Calculations on the reaction Mo(MeCp)(CO)2(NO) → O* + C8H7MoNO2* (Mo(MeCp)(CO)2(NO) = dicarbonyl(methylcyclopentadienyl)(nitrosyl)molybdenum) on clean Mo(110) surface (1.12 nm² cell, gas at 10 Pa) with transition-state theory on r²SCAN+rVV10 (remark: this method missed its lab check on sticking probabilities) yield a log10 of the backward rate constant (s⁻¹) at 250 °C of -24.5 and a log10 of the reaction probability per surface collision at 250 °C of 0.0.

With r²SCAN, we obtain for a Zn atom (bonded to 5 O at 1.99 to 2.20 Å) in a-InGaZnO<sub>4</sub> (cooling rate 270 K/ps) (defect-free, quenched sample 7) (remark: such values missed their lab check; a learned potential made the glass) a C_Q (e²qQ/h) of ⁶⁷Zn of 22.2 MHz and an EFG asymmetry parameter η of 0.51.

With ωB97M-V/SMD//B3LYP-D4 with 12 explicit outer waters plus a DLPNO-CCSD(T) correction found without them, we obtain for the reaction [Zr(OH)<sub>4</sub>(H<sub>2</sub>O)<sub>2</sub>] + C<sub>2</sub>F<sub>3</sub>O<sub>2</sub>⁻ + H⁺ ⇌ [Zr(C<sub>2</sub>F<sub>3</sub>O<sub>2</sub>)(OH)<sub>3</sub>(H<sub>2</sub>O)<sub>2</sub>] + H<sub>2</sub>O in aqueous solution (ligand, in any protonation state: trifluoroacetate) (remark: not checked against measurements, and ωB97M-V/SMD's mean absolute error on binding constants is 1.8 log units) a log K at 25 °C of 7.7.

With r²SCAN-D4//ωB97X-D3(BJ), we obtain for the gas-phase oxidative addition of CH<sub>4</sub> to Ru(CO)<sub>3</sub> to form RuH(CH<sub>3</sub>)(CO)<sub>3</sub> (remark: the same calculation in ωB97M-V missed its lab check on transition metals' reaction enthalpies) a ΔH of reaction at 298 K of -60.3 kJ/mol.